Calculations on a Zn atom (bonded to 4 O at 1.88 to 2.09 Å) in amorphous InGaZnO4 (cooled at 3 K/ps) (defect-free, quenched sample 7) with LAK on r2SCAN geometries (remark: such values missed their lab check; a learned potential made the glass) yield a C_Q (e²qQ/h) of ⁶⁷Zn of 23.6 MHz.